Computed values

[MEAM (force field)] Ag (R-3m), (0001) face, 14.0 Å thin film: surface formation energy = 0.82 J m-2; vs measured: Ag (Fm-3m): mean surface energy = 1.13 J/m² (solid-vapor interface)
[WC] PdSi (P213), (001) surface, 7.3 Å film (remark: doubtful: it includes the strain energy of another functional's geometry): surface formation energy = 0.91 J m-2
[MACE-MPA-0 (machine-learned potential)] SnSiO4 (Pmn21), (100) face, 8.9 Å thin film: surface formation energy = 1.10 J m-2
[PET-MAD-S 1.6 (machine-learned potential)] GeSb2Te4 (R-3m), (10-11) face, 7.3 Å thin film: surface formation energy = 0.20 J m-2